Computed values

r²SCAN on r²SCAN+rVV10 geometries run on bare Ru(0001) slab, F atom (in F5Mo; bonded to Mo, and to Ru of the surface; F-Mo 1.98 Å, F-surface Ru 2.17 Å; one of 2 alike) of the adsorbed product of the step MoF6 → MoF5* + F*, adsorption density 0.99 nm⁻² (remark: the product may have lower forms) finished: F Bader charge (ground state) = -0.64 e, Bader charge on F in the core-hole state, including the charge of the hole = -0.02 e, core-hole-induced increase in the adsorbate's Bader electron count (overestimates CT) = 0.63
r²SCAN+rVV10 run on Si(100)-(2×1), with one OH and one H on each dimer, and every OH on the same side of the row, band of the wag of CH2 bonded to C and N (mixed with the umbrella of CH3 bonded to C; 3 modes per cell) at the reacting site after the step O-H* + Hf(NEtMe)4 → O-Hf(NEtMe)3* + HNEtMe, 1.2 nm² cell (remark: not checked against measurements; this method's intensities are noisy on Si and Ge, and weak ones by twofold or more; the product may have lower forms) finished: infrared band strength per cell for out-of-plane polarisation = 4.8 km/mol
ωB97M-V//ωB97X-D3(BJ) run on formation of the I⁺ fragment ion from gaseous GeBr2I2⁺ by neutral loss of GeBr2I (remark: not checked against measurements) finished: 0 K dissociation energy = 3.18 eV
r²SCAN+rVV10 run on wurtzite-structure Al0.67Sc0.33N with 16.7% of its cation sites occupied by B, (0001) layer biaxially strained by 0%, one Al24Sc16B8N48 quasirandom cell, no configurational averaging (remark: not checked against measurements) finished: unit-cell edge length a = 3.218 Å, c lattice parameter = 4.843 Å
transition-state theory on r²SCAN+rVV10 run on Mo(110) (clean surface), reaction MoCl5 → MoCl4* + Cl* at a full inhibitor layer of methanesulfonic acid (bound by MeSO3H → CH3SO3* + ½ H2; 5.9 per nm²), less one molecule per cell,, A = 1.54 nm², P = 10 Pa (remark: not checked against measurements; a higher saddle may lie on the way; an unconfirmed saddle; each molecule is taken to wait as the bound ion; the adsorbed precursor is ionized, so this holds only at about one per cell; the product can fall back, so it assumes a further step that takes 1 s; the reference layer relaxed to a lower form; with estimated vibrations) finished: base-10 logarithm of the per-site net rate in s⁻¹ at 250 °C, assuming no competing reactions = -14.0, base-10 logarithm of the per-site net rate in s⁻¹ at 400 °C, assuming no competing reactions = -11.1, base-10 logarithm of the per-site net rate in s⁻¹ at 550 °C, assuming no competing reactions = -9.3
transition-state theory on optB88-vdW//r²SCAN+rVV10 run on a-InGaZnO4 with an OH site density of 6.9 sites/nm², reaction O-H* + Ru(EtCp)2 → O-Ru(EtCp)* + EtCpH (Ru(EtCp)2 = bis(ethylcyclopentadienyl)ruthenium) at a full inhibitor layer of (dimethylamino)trimethylsilane (bound by SiMe3(NMe2) + H* → SiC3H9* + C2H7N; 3.4 per nm²), less one molecule per cell,, A = 1.16 nm², P = 10 Pa (remark: not checked against measurements; one patch of a glass that a learned potential made; the slab has a lower form; with estimated vibrations) finished: base-10 logarithm of the per-site net rate in s⁻¹ at 150 °C, assuming no competing reactions = -38.2, base-10 logarithm of the per-site net rate in s⁻¹ at 250 °C, assuming no competing reactions = -31.3, base-10 logarithm of the per-site net rate in s⁻¹ at 350 °C, assuming no competing reactions = -26.5
PBE0-D3(BJ)//ωB97X-D3(BJ) run on dissociative electron attachment to gas-phase BiH2 yielding BiH⁻ + H (remark: not checked against measurements) finished: thermochemical threshold at 0 K = 0.86 eV
GGA-PBEsol run on β-Si3N4(0001) covered with NH2 (6.0 nm⁻²) and NH (6.0 nm⁻²), band of the scissor of NH2 bonded to Si (7 modes per cell) at the reacting site before the step N-H* + MoCl5 → N-MoCl4* + HCl, 1.5 nm² surface cell (remark: such values missed their lab check in r2SCAN+rVV10) finished: intensity-weighted centroid of the harmonic frequencies = 1445 cm^-1
GGA-PBEsol run on hydroxylated m-HfO2(-111) surface (OH coverage: 2.3 nm⁻² terminal, 2.3 nm⁻² bridging), band of the symmetric C-H stretch of CH2 bonded to C and Zn (one mode per cell) at the reacting site after the step O-H* + ZnEt2 → O-ZnEt* + C2H6, 1.3 nm² surface cell (remark: such values missed their lab check in r2SCAN+rVV10; the product may have lower forms) finished: vibrational frequency in the harmonic approximation = 2953 cm^-1
r²SCAN run on scandium trialuminide (No. 221), vacant aluminum site at an intrinsic superlattice stacking fault lying in the (111) plane, one half-crystal displaced by 1/3[-1-12] relative to the other (remark: not checked against measurements; the reference site may not be converged) finished: ΔE_seg (site adjacent to the fault plane, nearest position, negative = segregation favored) = -0.248 eV
RPBE//r²SCAN+rVV10 run on otherwise clean Si(001)-2×1 with one P atom in the nearest like top site not bonded to the site, reaction SiH2Cl* → SiH2* + Cl* (decomposition of an adsorbed fragment; the group's Cl moves to a surface Si atom that is three or more bonds from its site, and its Si atom bonds to a surface Si atom that is two bonds from its site) at the two atoms of one dimer (Si-SiH2Cl and Si-Cl), 2.36 nm² supercell (remark: not checked against measurements) finished: best-site reaction energy to the product, among the sites sampled = -0.71 eV
ωB97M-V//ωB97X-D3(BJ) run on the gas-phase dissociation MoF3Cl2⁻ → MoF2Cl2 + F⁻ (remark: not checked against measurements) finished: 0 K dissociation energy = 4.05 eV
PBEsol+SOC + Boltzmann transport run on bcc W(100) roughened by a compact island of about half a monolayer of its own atoms, A = 161 Å² per surface cell (remark: the same calculation in r2SCAN missed its lab check; the bare face reconstructs in this cell) finished: non-specularity 1 − p of electron scattering (0 if specular) = 0.754, Δρ·d per surface, thick-film limit = 15.24 μΩ cm nm
r²SCAN+rVV10 run on initially bare NiSi(010), in the setting Pnma, whose b is the shortest axis, after adsorbing 14.2 H per nm², removal of one surface atom as Ni(g), 1.13 nm² cell (remark: not checked against measurements; a rebuilt layer, which a real surface needn't reach; an upper bound; the starting surface has a lower form) finished: energy of removal at the most favourable site found, using surface ligands where any are needed = 5.93 eV
scalar-relativistic Hartree-Fock run on an isolated pair of neutral Ar and La atoms, lowest electronic state found, head-on collision, by centre-of-mass energy (remark: not checked against measurements) finished: closest-approach distance at 1 eV = 2.642 Å, closest-approach distance at 3 eV = 2.283 Å, closest-approach distance at 10 eV = 1.894 Å, closest-approach distance at 30 eV = 1.542 Å, closest-approach distance at 100 eV = 1.176 Å, closest-approach distance at 300 eV = 0.873 Å
r²SCAN ΔSCF run on α-quartz SiO2 (P3221), S on O's site next to interstitial O, charge 0, atom: Si with 3 O at 1.61 Å and 1 S at 2.07 Å, 2.1 Å from the defect (remark: such values missed their lab check; the frozen core may make Si's shifts 10 to 20% too large) finished: Si 2p core-electron binding energy shift (ΔCEBE) relative to the pristine lattice = -0.58 eV, initial-state contribution to the Si 2p core-level shift relative to the perfect crystal = -0.15 eV, screening contribution to the Si 2p binding-energy shift with respect to the pristine crystal = -0.43 eV
r²SCAN run on non-crystalline In–Ga–Zn oxide with [In]:[Ga]:[Zn] = 2:1:1, O atom (bonded to 2 In and 1 Ga; 2.36 Å from the defect) at interstitial H (charge +1; as a hydroxyl; nearest metals Zn at 2.4 Å, Ga at 2.5 Å, In at 2.7 Å, Zn at 2.8 Å and Ga at 3.1 Å) (remark: not checked against measurements; a learned potential made the glass; without the cell's charged background, about 0.2 eV higher per unit of positive charge; with the core hole its sign may differ) finished: initial-state O 1s core-level binding energy shift relative to the O average in the defect-free film = 0.25 eV, initial-state oxygen 1s core-electron binding energy minus that of the same atom without the defect = 0.16 eV
HSE run on interstitial H2 in a-InGaZnO with In:Ga:Zn = 1:2:1, mean for sites next to voids, Fermi energy at the conduction band edge, with respect to gaseous H2 (remark: a learned potential made the glass; not checked against measurements) finished: E_form (molecular H2, charge 0) = 0.21 eV
rev-vdW-DF2//r²SCAN+rVV10 run on H-covered Si(001)-2×1, strained by −3.0% in its plane, neutral Ge atom on Si's site, 2.22 nm² supercell (remark: r2SCAN+rVV10 missed its lab check) finished: E(top layer) − E(layer 9) = 0.06 eV, energy change on moving the atom from the ninth to the second layer = -0.02 eV, E_seg, 9th → 3rd layer, between dimer rows (negative if favorable) = -0.03 eV, ΔE(9→3) under a dimer row, negative when favorable = 0.01 eV, segregation energy from the ninth to the fourth atomic layer (between the dimer rows), negative if favourable = -0.04 eV, ΔE(9→4) under a dimer row, negative when favorable = 0.03 eV
r²SCAN+rVV10 run on tetragonal ZrO2 in P42/nmc with Si on 12.5% of cation sites, dopants filling adjacent cation planes in sequence, normal to c of the polar phase, Zr28Si4O64 periodic cell, no epitaxial constraint, relaxed lattice (remark: the tetragonal cell is distorted, and is tetragonal only on average) finished: mean Born charge of silicon = 3.96 e, mean Born charge of zirconium = 5.36 e, mean Born charge of oxygen = -2.59 e
B2GP-PLYP-D3(BJ)//ωB97X-D3(BJ) run on gas-phase dissociative ionization e⁻ + SnMeI2 → SnMeI⁺ + I + 2 e⁻ (remark: not checked against measurements) finished: thermochemical threshold at 0 K = 9.66 eV
scalar-relativistic r²SCAN run on an isolated pair of neutral C and Co atoms, lowest electronic state found, spin-unrestricted finished: net unpaired electron count at an internuclear distance of 0.8 Å = 1, net unpaired electron count at an internuclear distance of 0.9 Å = 1, net unpaired electron count at an internuclear distance of 1 Å = 1, net unpaired electron count at an internuclear distance of 1.1 Å = 1, net unpaired electron count at an internuclear distance of 1.2 Å = 1, net unpaired electron count at an internuclear distance of 1.3 Å = 1
rev-vdW-DF2 run on *SiFCH3 → *SiCH3 + *F on NbSi2(10-12) (Si-terminated) (remark: not checked against measurements) finished: ΔE of reaction with adsorbates at infinite separation = -0.42 eV
LC-ωPBE-D3(BJ)/SMD//B3LYP-D4 run on aqueous-phase peracetic acid oxidation of the Si-Ge bond in a Si(GeH3)3-GeH3 cluster representing SiGe, one-step oxidation pathway at c_etchant = 1 M, model with 3 additional explicit H₂O (remark: this method missed its lab check; the change with temperature is unreliable; ωB97M-V's barriers for Ge and SiGe are far above those from measured etch rates) finished: log10 of the reaction rate per bond in 1/s from the Eyring equation at 80 °C with 1 M etchant = -11.2